{"formula": "the aqueous cleavage of the Si-O bond of Si(OH)2-O in the ring Si(OH)2O(SiH2O)2 (a cluster model of strained SiO2) by H3PO4 with H3O⁺", "case": "3 further explicit waters, etchant at 1 mol/L, its parts already together, associative path", "xc": "r2SCAN-D4/SMD//B3LYP-D4", "remark": "this method missed its lab check", "ΔG‡(25 °C, largest rise from reactants or any earlier minimum) [kJ/mol]": 64.6, "log10 of the pseudo-first-order Eyring rate constant per bond in s⁻¹ at 25 °C and 1 mol/L preassociated etchant": 1.5}
{"formula": "m-hafnium(IV) oxide", "case": "Ti incorporated on the Hf sublattice next to Ba incorporated on the Hf sublattice (TiHf–BaHf), charge -1, spin 1/2, about C1 symmetry, nucleus: Ti with 6 O at 1.85 to 2.18 Å, part of the defect, 2.97 Å from the atom with the most spin", "xc": "r2SCAN on HSE06 geometries", "remark": "this charge is never the stable one", "spin density integrated over the atom's Voronoi cell [electrons]": -0.003}
{"formula": "the reaction WCl5(g) + 5/4 CH3OH(g) → W(s) + 5/4 CO(g) + 5 HCl(g)", "xc": "rev-vdW-DF2", "remark": "this method missed its lab check, putting depositions too far uphill", "ΔE_rxn (electronic) [eV]": 2.67, "thermodynamic driving force as ΔG of reaction at 200 °C, each gas at 1 bar [eV]": -0.36, "thermodynamic driving force as ΔG of reaction at 300 °C, each gas at 1 bar [eV]": -0.87, "thermodynamic driving force as ΔG of reaction at 400 °C, each gas at 1 bar [eV]": -1.39}
{"formula": "cubic Dy2O3", "sg": "Ia-3", "case": "Pt-on-Dy substitution, substitutional on Wyckoff site 24d with 6 oxygen atoms around it at a mean 2.28 Å, each species in equilibrium with its pure element", "xc": "HSE06", "remark": "a hybrid suits this metal reservoir poorly; the guest's 4f shell is frozen; not checked against measurements", "formation energy (E_F = E_g/2) [eV]": 9.35, "preferred defect charge q with the electron chemical potential at mid-gap [e]": -1, "formation energy (charge +3, Fermi level at VBM) [eV]": 5.75, "formation energy (charge +2, Fermi level at VBM) [eV]": 5.82, "formation energy (charge +1, Fermi level at VBM) [eV]": 6.80, "formation energy (charge -1, Fermi level at VBM) [eV]": 12.08}
{"formula": "reaction N2H4* → 2 NH2* on Rh(111) precovered with 1.9 (MeCp) per nm²", "case": "surface cell area 1.57 nm²", "xc": "r2SCAN+rVV10//rev-vdW-DF2", "remark": "not checked against measurements; the slab's lower magnetic state isn't used", "reaction energy with each species adsorbed separately [eV]": -1.49}
{"formula": "Σ3 (111)[1-10] symmetric tilt grain boundary of CsCl-structured NiAl with substitutional Mo on Ni sites", "case": "with 1.76 solute atoms per square nanometre", "xc": "PBEsol", "remark": "not checked against measurements", "segregation energy from the same sort of site in bulk NiAl (negative if bound) at the most stable site [eV]": -0.28}
{"formula": "Co substituting for Si at the coincidence interface of tetragonal MoSi2(110) with Ti-terminated TiN(111)", "case": "1 solute per 0.71 nm², 4:9 surface unit cell match, twist angle 0.1°, TiN strain 0.9% and 0.6%", "xc": "PBEsol", "remark": "not checked against measurements; an idealized interface, with no sites tried inside the TiN", "impurity segregation energy at the most favourable site with respect to a substitutional lattice site in bulk MoSi2 (negative = exothermic) [eV]": -1.09}
{"formula": "vitreous ZnSnO3", "case": "reaction Zn-O + NH3 → Zn-NH2 + H-O of one molecule with one Zn-O bond, at a 1.91 Å scissile bond chosen as representative, where the attacked zinc has 4 O ligands and the leaving oxygen binds 2 Zn and 1 Sn at 103° and 117° to the bond", "xc": "PBE0-D3(BJ) on r2SCAN+rVV10 geometries", "remark": "the same calculation in r2SCAN+rVV10 missed its lab check on reaction energies; a learned potential made the glass; other bonds change too; the search is unsure in glasses with a metal; includes a lasting rearrangement of the glass", "reaction energy relative to the gas-phase molecule and the pristine glass (negative = exothermic) [eV]": 0.74}
{"formula": "ZrN", "sg": "Fm-3m", "case": "in shear on (110) along [1-10], other stresses relaxed", "xc": "r2SCAN", "remark": "not checked against measurements; in r2SCAN an instability sets in before the peak", "engineering shear strain at peak shear stress [%]": 18.8}
{"formula": "uncovered (100) face of Si0.5Ge0.5, reconstructed into asymmetric dimers with primitive (2×2) periodicity", "case": "Ga atom (in C2H6Ga; bonded to 2 C, and to Ge of the surface) of reacted GaMe3 (split into C2H6Ga (on Ge) and CH3 (on Si)), adsorbate coverage of 0.82 per nm²", "xc": "r2SCAN on r2SCAN+rVV10 geometries", "remark": "one random arrangement of the alloy; other products may be lower", "initial-state Bader charge of Ga (no core hole) [e]": 0.99, "QTAIM charge of Ga in the presence of the core hole, including the hole's charge [e]": 1.02, "ΔN_Bader of the adsorbate (core-hole state minus ground state, overestimates charge transfer)": 0.64}
{"formula": "α-Al2O3", "sg": "R-3c", "case": "Zr on Al's site next to interstitial H, charge -2, spin 1, about C3 symmetry, nucleus: Al with 6 O at 1.83 to 2.02 Å, 3.44 Å from the atom with the most spin, mean of 3 alike", "xc": "HSE06", "²⁷Al quadrupolar coupling constant [MHz]": -7.75, "asymmetry of the EFG tensor": 0.15, "spin density integrated over the atom's Voronoi cell [electrons]": 0.004, "site-projected net spin of s character (PAW sphere) [electrons]": 0.001, "integrated p spin density inside the atomic PAW sphere [electrons]": 0.001, "atomic d spin population ρ_d (PAW sphere) [electrons]": 0.001}
{"formula": "GaAs (gallium monoarsenide)", "case": "As-site vacancy next to Sn incorporated on the Ga sublattice (VAs–SnGa), total magnetization (μB): 0 for q = 0, 1 for q = -1", "xc": "DD-r2SCAN", "remark": "the same atoms are lower as another defect; other motions may carry the capture; such barriers missed their lab check, and real ones can be far lower", "Marcus activation energy for hole capture by the defect in charge state -1 [eV]": 0.27}
{"formula": "ordered In0.5Al0.5P", "sg": "P-4m2", "case": "interstitial Ru (Ru_i), chemical potentials referenced to the elemental phases", "xc": "HSE06", "remark": "a lower state may be missing; a hybrid suits this metal reservoir poorly; not checked against measurements", "formation energy (E_F = E_g/2) [eV]": 2.30, "preferred defect charge q with the electron chemical potential at mid-gap [e]": 0.00, "formation energy (charge +2, Fermi level at VBM) [eV]": 0.71, "formation energy (charge +1, Fermi level at VBM) [eV]": 1.24, "formation energy (charge 0, Fermi level at VBM) [eV]": 2.30, "formation energy (charge -1, Fermi level at VBM) [eV]": 4.21}
{"formula": "a-Ga-Zn-O (cation ratio Ga:Zn = 5:1)", "case": "Ga atom (bonded to 4 O; 3.82 Å from the defect) at interstitial H (charge -1; as H on metal; nearest metals Ga at 1.6 Å, Ga at 2.7 Å, Ga at 3.2 Å, Ga at 3.2 Å and Zn at 3.4 Å)", "xc": "r2SCAN", "remark": "such values missed their lab check; a learned potential made the glass; usually not the lowest form at this charge; includes a lasting rearrangement of the glass", "⁷¹Ga quadrupole coupling constant (C_Q) [MHz]": 25.1, "asymmetry η_Q of the quadrupole coupling tensor": 0.39}
{"formula": "the aqueous cleavage of the Zr-O bond of Zr(OH)3-OZr(OH)3 (a cluster model of ZrO2) by H2SO4", "case": "3 further explicit waters, etchant at 1 mol/L, its parts already together, a path on which the metal first binds the new group", "xc": "PBE0-D3(BJ)/SMD//B3LYP-D4", "remark": "this method missed its lab check; in ωB97M-V/SMD it lies below a neighboring minimum, so is no barrier from that side; includes the metal's uptake of water; the metal may hold too few waters; forms with a further bridge, which can be much lower, were left out", "TS3 free energy referenced to the free reactants (H transfer, 25 °C) [kJ/mol]": -102.3}
{"formula": "a single Nb adatom on Cu(110)", "xc": "transition-state theory on r2SCAN+rVV10", "remark": "this method missed its lab check on barriers; the adatom is metastable, as it's lower once it enters or rearranges the surface; functionals disagree on its spin", "hop frequency per pathway in the second easiest direction at 25 °C [s⁻¹]": 1.5e-17, "hop frequency per pathway in the second easiest direction at 100 °C [s⁻¹]": 1.2e-11, "hop frequency per pathway in the second easiest direction at 250 °C [s⁻¹]": 6.6e-05, "hop frequency per pathway in the second easiest direction at 400 °C [s⁻¹]": 0.36}
{"formula": "aqueous [Ru(NH3)3(H2O)4]⁴⁺", "case": "capped trigonal prismatic, singlet", "xc": "ωB97M-V/SMD//B3LYP-D4 with 12 explicit outer waters", "total charge on the outer waters from IAO population analysis [e]": 0.98}
{"formula": "diamond-cubic Ge", "case": "Ce on Ge's site", "xc": "r2SCAN", "remark": "the spin is unsure", "unpaired electron count at charge +1": 1, "unpaired electron count at charge -1": 1, "m_loc(Ce), q = +1, PAW-sphere projection [μB]": 0.96, "m_loc(Ce), q = -1, PAW-sphere projection [μB]": 0.97}
{"formula": "Br atom transfer from adsorbed MoBr2 to the Si-terminated Mo5Si3(110) surface, leaving MoBr*", "xc": "r2SCAN+rVV10//rev-vdW-DF2", "remark": "this method puts whole depositions too far uphill", "reaction energy with each species adsorbed separately [eV]": 0.52}
{"formula": "amorphous indium gallium zinc oxide with an atomic ratio of In:Ga:Zn = 1:1:2", "case": "O atom (neighbours Ga at 1.82 Å (which has 4 O), Zn at 1.93 Å (5 O), In at 2.21 Å (6 O)), melt-quench model no. 6, without defects, 1 eV smearing, energy calibration from the experimental ZnO peak position", "xc": "r2SCAN with half a core hole", "remark": "not checked against measurements; a learned potential made the glass", "O K-edge XAS peak cross-section (1st of 2 peaks) [Mb]": 1.10, "absolute height of the 2nd of 2 peaks in the oxygen K-edge absorption spectrum [Mb]": 1.02}
{"formula": "NbSi2 (niobium disilicide)", "sg": "P6222", "case": "vacancy-assisted La migration, Si sublattice, paired with V_Si, rich limits at the elemental references or the onset of spontaneous vacancy formation, other compounds not considered", "xc": "RPBE on r2SCAN geometries", "remark": "the same calculation in r2SCAN missed its lab check; diffusion in real samples may be far faster", "diffusion activation energy at the equilibrium vacancy concentration under Nb-rich conditions [eV]": 1.35, "diffusion activation energy at the equilibrium vacancy concentration under Si-rich conditions [eV]": 2.14}
{"formula": "a-In-Zn-O (cation ratio In:Zn = 2:1)", "case": "Zn atom (bonded to 5 O at 1.88 to 2.29 Å), undefected host, quenched structure no. 8", "xc": "LAK on r2SCAN geometries", "remark": "such values missed their lab check; a learned potential made the glass", "⁶⁷Zn C_Q [MHz]": -20.4}
{"formula": "ZB Zn0.67Mg0.33O containing lanthanum dopants on 12.5% of cation sites and compensating cation vacancies at a site fraction of 6.25%", "case": "stress-free, Zn23Mg16La6O48 SQS supercell, one configuration", "xc": "r2SCAN+rVV10", "Q_Bader(Zn), mean [e]": 1.25, "Q_Bader(Mg), mean [e]": 1.73, "Q_Bader(La), mean [e]": 2.09, "Q_Bader(O), mean [e]": -1.44}
{"formula": "amorphous InGaZnO4 with 6.9 OH/nm²", "case": "band of the O-H stretch of hydrogen-bonded OH bonded to Ga (one mode per cell) at the reacting site before the step O-ZrCl3* + H2O → O-ZrCl2(OH)* + HCl (earlier: ZrCl4 binds at O-H and loses Cl as HCl), cell area 1.2 nm²", "xc": "r2SCAN+rVV10", "remark": "such values missed their lab check in r2SCAN+rVV10; one small patch, and a learned potential made the glass; other bonds also changed, which the equation doesn't show; rough for a hydrogen-bonded group", "fundamental frequency in the Morse oscillator model [cm^-1]": 3448}
{"formula": "amorphous indium gallium zinc oxide with an atomic ratio of In:Ga:Zn = 4:1:1", "case": "O atom (bonded to 2 In and 2 Zn; 3.95 Å from the defect) at an O vacancy holding one H (charge -1; as H on metal; the missing O was bonded to 3 In; nearest metals In at 1.4 Å, In at 2.2 Å, In at 2.6 Å, In at 3.6 Å and Ga at 3.8 Å)", "xc": "r2SCAN", "remark": "not checked against measurements; a learned potential made the glass; metals trap two of the electrons, and in HSE06 such forms are almost never as stable as charge +1; includes a lasting rearrangement of the glass; without the cell's charged background, about 0.2 eV higher per unit of positive charge; with the core hole its sign may differ", "O 1s binding energy shift without final-state effects, relative to the O average in the defect-free film [eV]": -0.66, "initial-state oxygen 1s core-electron binding energy minus that of the same atom without the defect [eV]": -0.09}
{"formula": "gas-phase oxidative addition Ir(hfac)(CO)2 + HCl → IrH(hfac)Cl(CO)2", "case": "hfac: hexafluoroacetylacetonate", "xc": "PBE0-D3(BJ)//ωB97X-D3(BJ)", "remark": "the same calculation in ωB97M-V missed its lab check on activation energies", "Δ‡H at 298 K (singlet PES, referenced to separated reactants) [kJ/mol]": 71.1}
{"formula": "a 4-atom Ta cluster on β-Si3N4(10-10) with 4.5 NH2 and 4.5 NH per nm²", "case": "unreacted with the surface", "xc": "HSE06+D3(BJ)//r2SCAN+rVV10", "remark": "the same calculation in r2SCAN+rVV10 missed its lab check; may include a change of the surface itself; rests on an intact structure that is metastable against reacting with the surface; the flat form isn't level", "heaped or upright minus flat-lying energy difference [eV]": -1.30}
{"formula": "clean Co(0001) single-crystal surface", "case": "ordered monolayer of the sulfonic acid C6H6O3S (R-SO3H → RSO3* + ½ H2, R = phenyl), 4.76 molecules/nm², 2 per cell", "xc": "optB88-vdW on rev-vdW-DF2 geometries", "remark": "this kind of calculation missed its lab check; such changes were mostly too negative; noisy by about 0.05 eV", "ΔΦ [eV]": -2.67}
{"formula": "amorphous In-Zn oxide (In:Zn = 1:2)", "case": "O atom (bonded to 1 In and 3 Zn at 1.92 to 2.22 Å), defect-free, quenched sample 6", "xc": "LAK on r2SCAN geometries", "remark": "such values missed their lab check; a learned potential made the glass", "NQCC C_Q for ¹⁷O [MHz]": -1.97}
{"formula": "MoO2Cl2(ads) → MoOCl2(ads) + O(ads) on Mo(321) at a CO precoverage of 7.2 nm⁻²", "case": "surface cell area 1.11 nm²", "xc": "harmonic transition-state theory on optB88-vdW//rev-vdW-DF2", "remark": "the same calculation in rev-vdW-DF2 missed its lab check on clean surfaces' barriers; the layer rearranges into a higher form than its reference, and a lower one may exist; it may split as it lands; may be too fast, as any rise to the separated fragments isn't counted", "log10 k_f(200 °C) in s⁻¹": 8.0, "log10 k_f(300 °C) in s⁻¹": 8.9, "log10 k_f(400 °C) in s⁻¹": 9.6}
{"formula": "BN", "sg": "F-43m", "case": "Si on B's site next to a vacancy of N, charge +1, spin 1/2, about Cs symmetry, nucleus: Si with 3 N at 1.76 to 1.81 Å, part of the defect, 2.27 Å from the atom with the most spin", "xc": "HSE06", "remark": "the isotropic part lacks core polarization", "²⁹Si principal hyperfine coupling constant (smallest in magnitude) [MHz]": 28.9, "²⁹Si hyperfine parameter A_2 (principal values ordered by magnitude) [MHz]": 86.0, "largest-magnitude principal component of A(²⁹Si) [MHz]": 101}
{"formula": "ordered Ga0.75Al0.25P", "sg": "P-43m", "case": "Re incorporated on the Al sublattice (ReAl), ordered alloy", "xc": "r2SCAN with HSE06 band edges", "remark": "a charge may not be stable", "maximum stable charge state [e]": 2}